crystal  symmetry  method  remark  energy of mixing from TaSe2 and NbSe2 in the R3m structure [meV/atom]
rhombohedral Ta$_{3}$NbSe$_{8}$  R3m  MACE-MPA-0 (machine-learned potential)  doubtful: it includes the strain energy of another functional's geometry  -4.039